Computed values

Pt9Sn2Sb (P4/mmm, No. 123), point defect Al_Pt (site 2 of 4), substitution level 1/18
functional: PET-OMat-S (machine-learned potential)
substitution energy: -0.92 eV

Pb3O4 (Pbam, No. 55), point defect Lu_Pb (site 2 of 2), substitution level 1/12
functional: AM05
substitution energy: -4.20 eV

AgAuS2 (P-1, No. 2), point defect Cu_Ag, substitution level 1/9
functional: PBEsol+D3
remark: doubtful: it includes the strain energy of another functional's geometry
substitution energy: 0.04 eV

CaIrO3 (P6322), Sb substituting for Ir, 1 in 6
functional: DFT (LDA)
remark: doubtful: it includes the strain energy of another functional's geometry
substitution energy: -0.71 eV

chalcopyrite CuInS2, point defect Sr_In, substitution level 1/8
functional: DFT (r2SCAN)
substitution energy: -1.58 eV

MnPt4Pd3 (C2/m), Fe substituting for Pd (next to 4 Mn and 8 Pt), 1 in 12
functional: hybrid DFT (HSE06)
remark: doubtful: it includes the strain energy of another functional's geometry
substitution energy: -0.72 eV

WMoSe3Te (P-3m1), I substituting for Te, 1 in 8
functional: r2SCAN+D3(BJ)
substitution energy: 1.09 eV

CsHf2Br9 (P2/c, No. 13), point defect Se_Br (site 2 of 5), substitution level 1/36
functional: hybrid DFT (HSE06)
substitution energy: 2.26 eV

MgLaRhSi2 (I-4m2, No. 119), point defect Al_Si, substitution level 1/10
functional: DFT (PBEsol)
substitution energy: 0.99 eV

FeCo2NiB4 (Pm), Al substituting for B (site 3 of 4), 1 in 16
functional: hybrid DFT (HSE06)
substitution energy: 2.08 eV

HfNiP (P-6m2, No. 187), point defect Fe_Ni, substitution level 1/12
functional: DFT (r2SCAN)
substitution energy: 1.28 eV

cubic SrTiO3 (Pm-3m, No. 221), point defect W_Ti, substitution level 1/8
functional: DFT (LDA)
remark: doubtful: it includes the strain energy of another functional's geometry
substitution energy: 3.51 eV

FeVO4 (Pnc2, No. 30), point defect Pb_Fe, substitution level 1/4
functional: DFT (r2SCAN)
remark: not the ground state
substitution energy: 2.13 eV

WMoCuAl9 (P312, No. 149), point defect Ga_Al (site 4 of 4), substitution level 1/27
functional: DFT (r2SCAN)
substitution energy: 0.34 eV

Sr2MgTeO6 (C2/m, No. 12), point defect Cl_O (5-fold site), substitution level 1/24
functional: MS1
remark: doubtful: it includes the strain energy of another functional's geometry
substitution energy: 3.98 eV

CaGeO3 perovskite (Pnma, No. 62), point defect Zn_Ge, substitution level 1/8
functional: DFT (PBEsol)
substitution energy: 4.30 eV